Compound, System, Functional, Remark, Quadrupole coupling constant C_Q of ¹¹⁵In [MHz]
low-density a-InGaZnO4 (ρ = 5.24 g/cm³), "In atom (bonded to 5 O at 2.00 to 2.65 Å), quenched, defect-free, sample ID 8", LAK on r2SCAN geometries, "such values missed their lab check, which had only other elements; a learned potential made the glass", -338